{"formula": "(043)-oriented WTe5 surface", "sg": "Cmcm", "xc": "r2SCAN+rVV10", "surface energy [J m⁻²]": 0.19}
{"formula": "(100)-oriented Li2BaGeSe4 surface", "sg": "I-42m", "xc": "r2SCAN+rVV10", "surface energy [J m⁻²]": 0.54}
{"formula": "(001)-oriented ZnNiO2 surface", "sg": "P4/mmm", "xc": "r2SCAN+U", "surface energy [J m⁻²]": 0.99}
{"formula": "(100)-oriented Ca7ZrTi8N16 surface", "sg": "P4mm", "xc": "r²SCAN", "surface energy [J m⁻²]": 1.21}
{"formula": "(103)-oriented OsIr2ZnGa2Ge2 surface", "sg": "Pnn2", "xc": "r²SCAN", "remark": "may be polar", "surface energy [J m⁻²]": 1.55}
{"formula": "(021)-oriented WO3 surface", "sg": "Cc", "xc": "r2SCAN+U", "remark": "may be polar", "surface energy [J m⁻²]": 0.74}
{"formula": "(20-1)-oriented InGa3O6 surface", "sg": "Cm", "xc": "r²SCAN", "surface energy [J m⁻²]": 0.99}
{"formula": "(11-1)-oriented AgO surface", "sg": "P2/c", "xc": "r²SCAN", "surface energy [J m⁻²]": 0.65}
{"formula": "(111)-oriented RuP4 surface", "sg": "P2_1/c", "xc": "r²SCAN", "remark": "may be polar", "surface energy [J m⁻²]": 1.43}
{"formula": "MgZnSiO4", "sg": "Pnma", "case": "(201) surface", "xc": "r²SCAN", "surface energy [J m⁻²]": 1.28}
{"formula": "(01-11)-oriented NF3 surface", "sg": "P-3", "xc": "r2SCAN+rVV10", "remark": "perhaps lowered by a distortion", "surface energy [J m⁻²]": 0.06}
{"formula": "(001)-oriented CuAu-ordered CuAlS2 surface", "xc": "r²SCAN", "surface energy [J m⁻²]": 0.48}
{"formula": "PtGe2S2", "sg": "R-3", "case": "(0001) surface", "xc": "r2SCAN+rVV10", "surface energy [J m⁻²]": 0.98}
{"formula": "(30-32)-oriented Cu7Ge2 surface", "sg": "P-62m", "xc": "GGA-PBEsol", "surface energy [J m⁻²]": 1.14}
{"formula": "(0001)-oriented SiC surface", "sg": "P6_3/mmc", "experimental value": "SiC (hexagonal, P63mc): mean surface energy 3 J/m²", "xc": "r²SCAN", "surface energy [J m⁻²]": 2.24}
{"formula": "(10-11)-oriented InSnS2 surface", "sg": "R-3m", "xc": "r2SCAN+rVV10", "remark": "perhaps lowered by a distortion", "surface energy [J m⁻²]": 0.14}
{"formula": "NaIrSe2", "sg": "R-3m", "case": "(10-14) surface", "xc": "r2SCAN+rVV10", "surface energy [J m⁻²]": 0.77}
{"formula": "Hg2Cd2ZnTe5", "sg": "I-4m2", "case": "(100) surface", "xc": "r2SCAN+rVV10", "surface energy [J m⁻²]": 0.33}
{"formula": "(11-20)-oriented KGaAl2SnP4 surface", "sg": "P3m1", "xc": "r2SCAN+rVV10", "surface energy [J m⁻²]": 0.91}
{"formula": "(100)-oriented chalcopyrite CdGeAs2 surface", "sg": "I-42d", "xc": "r²SCAN", "surface energy [J m⁻²]": 0.67}
{"formula": "GaSb3O6", "sg": "P21/c", "case": "(100) surface", "xc": "r2SCAN+rVV10", "surface energy [J m⁻²]": 0.45}
{"formula": "CsSnBi", "sg": "Pnma", "case": "(100) surface", "xc": "r²SCAN", "surface energy [J m⁻²]": 0.16}
{"formula": "tetragonal Mo5Si3", "sg": "I4/mcm", "case": "(310) surface", "xc": "r²SCAN", "surface energy [J m⁻²]": 2.68}
{"formula": "ErLuH2O2", "sg": "P-4m2", "case": "(112) surface", "xc": "r²SCAN", "surface energy [J m⁻²]": 1.21}